Computed values

Crystal & Symmetry & Theory & m$_h$* (harmonic average over directions) [mₑ] \\
\hline
C$_{18}$H$_4$F$_4$N$_4$Te$_4$ & #2 & MS1 & 2.074 \\